Crystal & Space group & System & Method & Remark & Formation energy [eV/atom] & lab value \\
\hline
NpSeO5 & P2_1/m & free-standing 2D crystal, number of layers: 1 & MACE-MPA-0+D3(BJ) (machine-learned potential) & - & -1.93 & - \\
magnesium titanium oxide Mg2TiO4 & P4_122 & - & MACE-MPA-0 (machine-learned potential) & - & -3.04 & Mg2TiO4 (Fd-3m): formation enthalpy -2164 kJ/mol (298 K) \\
Pt-Sn compound Pt8Sn & I4/mmm & - & r2SCAN meta-GGA & - & -0.17 & - \\
Ti-Cr-Pd compound Ti4CrPd3 & P4/mmm & - & DFT (PBEsol) & - & -0.44 & - \\
La4SeS3 & Pm-3m & - & r2SCAN+D3(BJ)-ATM & - & -2.45 & - \\
rubidium calcium zinc selenide Rb2CaZn2Se4 & C2/m & - & SevenNet-0 (machine-learned potential) & - & -1.21 & - \\
cobalt nickel tungsten phosphide CoNiW2P4 & P-3m1 & - & HSE06 hybrid DFT & doubtful: it includes the strain energy of another functional's geometry & -0.51 & - \\
Sc6TeS4 & C2/m & - & r2SCAN+SOC & - & -1.76 & - \\
Mg-Y-Au compound MgYAu2 & P4/mmm & - & HSE06 hybrid DFT & doubtful: it includes the strain energy of another functional's geometry & -0.74 & - \\
zirconium iron nickel silicide ZrFeNiSi2 & I-4m2 & - & MACE-MPA-0 (machine-learned potential) & - & -0.74 & - \\
Mo2STe3 & C2/m & free-standing 2D crystal, number of layers: 1 & DFT-LDA & doubtful: it includes the strain energy of another functional's geometry & -0.41 & - \\
Mg-Pd-Al compound Mg2Pd5Al & Pbam & - & HSE06 hybrid DFT & doubtful: it includes the strain energy of another functional's geometry & -0.93 & - \\
Sr-Cu compound Sr2Cu & Pnma & - & MACE-MPA-0 (machine-learned potential) & - & -0.08 & - \\
CaLa2As2 & P4/mbm & - & r2SCAN meta-GGA & - & -1.45 & - \\
CrSi2 & Fddd & - & r2SCAN meta-GGA & - & -0.19 & CrSi2 (P6222): formation enthalpy -23.1 kcal/mol (298 K) \\
hafnium chromium silicide Hf2CrSi2 & P4/mbm & - & r2SCAN meta-GGA & - & -0.61 & - \\
Hf2SSe3 & P2/m & free-standing 2D crystal, number of layers: 1 & rVV10 & - & -1.28 & - \\
AgCu9 & Pmmm & - & DFT (PBEsol) & - & 0.04 & - \\
Sc-Fe-Ga compound Sc3Fe8Ga & R3m & - & HSE06 hybrid DFT & doubtful & -0.12 & - \\
ScGa2AlN4 & Ama2 & - & WC & doubtful: it includes the strain energy of another functional's geometry & -0.98 & - \\
Pb2SSe & Cm & - & r2SCAN+rVV10 & - & -0.70 & - \\
TiRuRhZn & P4mm & - & rev-vdW-DF2 & doubtful: it includes the strain energy of another functional's geometry & -0.56 & - \\
V4SeS7 & P3m1 & - & MACE-MPA-0 (machine-learned potential) & doubtful: it includes the strain energy of another functional's geometry & -0.82 & - \\
MgCdSeTe & R3m & - & PET-MAD-S 1.6 (machine-learned potential) & - & -0.97 & - \\